Computed values

With r2SCAN meta-GGA, we obtain for Mn₄As₂S in I4̄m2, No. 119 a V/N of 20.8 Å³/atom.